Simulation summary

When electron carriers in LaYO3 (lanthanum yttrium oxide) (P2_1/m) is calculated with r²SCAN + SOC, the thermopower S with 1e+18 carriers/cm³ at room temperature is -439 μV/K, the thermopower S with 1e+19 carriers/cm³ at room temperature is -246 μV/K, the thermopower S with 1e+20 carriers/cm³ at room temperature is -88 μV/K and the thermopower S with 1e+21 carriers/cm³ at room temperature is -20 μV/K.